{"formula": "Pd2CoHf", "sg": "P4/mmm", "xc": "r2SCAN", "average Bader charge of Hf [e]": 1.73, "average Bader charge of Co [e]": -0.18, "average Bader charge of Pd [e]": -0.78}
{"formula": "Na2Pb(SeO4)2", "sg": "R-3m", "xc": "r2SCAN", "m_h* (ab plane) [m_0]": 2.2, "c-axis hole effective mass [m_0]": 2.4}
{"formula": "RuSc2BiO8", "sg": "Cmmm", "xc": "r2SCAN", "n(Ru 4d) per atom summed over filled states": 5.6, "occupied Ru 4d band center relative to the valence band maximum [eV]": -3.96, "n(O 2p) per atom summed over filled states": 4.9, "occupied O 2p band center relative to the valence band maximum [eV]": -3.00}
{"formula": "ZnNi8Sc3", "sg": "R3m", "xc": "r2SCAN", "unscreened Drude plasma frequency ħω_p [eV]": 3.17, "energy of the lowest plasmon mode [eV]": 11.78, "plasmonic figure of merit −ε′/ε″ at 633 nm": 0.57, "fraction of incident sunlight absorbed by an opaque specimen [%]": 36, "visible light transmittance of a 10 nm film [%]": 25, "bandwidth of hyperbolic dispersion [eV]": 0.00}